Simulation summary

| Compound | Symmetry | Theory | Volume [A^3/atom] |
|---|---|---|---|
| TiIn6 | Fm-3m | MACE-MPA-0 (machine-learned potential) | 24 |